crystal; symmetry; case; method; remark; result
2H-MoTe2 (P63/mmc) with Br on 1% of the Te sites (2.6×10²⁰ cm⁻³); -; bulk layered crystal, periodic array of neutral dopants, at the undoped r2SCAN+rVV10 lattice, site symmetry m, no spin-orbit coupling; r²SCAN on r²SCAN+rVV10 geometries; "not checked against measurements; another form is close in energy, and other methods may prefer it; one dopant per cell can't show mixed charge states"; number of free carriers each dopant contributes to the host bands 0.00
chlorinated rutile TiO2(110), with 2.6 terminal Cl and 2.6 bridging Cl per nm²; -; recoil ejection of TiCl from the surface, outward momentum normal to the surface imparted to the entire TiCl moiety, attached via 5 Ti–O bonds with its Ti lying 2.21 Å beneath the topmost atom, 1.15 nm² simulation cell, 0 K; r²SCAN+rVV10 on r²SCAN geometries; not checked against measurements; unrelaxed removal energy of neutral TiCl (all atoms fixed) 16.85 eV
Mo3Si; Pm-3n; Mo migration by the vacancy mechanism, self-diffusion; DFT-r2SCAN; -; "defect relaxation volume in the ground state -5.9 Å3; saddle-point relaxation volume -2.1 Å3"
reactant complex of the gas-phase oxidative addition NbHCp2 + Si2H6 → NbH(SiH3)2Cp2; -; triplet electronic state; ωB97M-V//ωB97X-D3(BJ); not checked against measurements; H − H(separated reactants) at 298 K -13.9 kJ mol⁻¹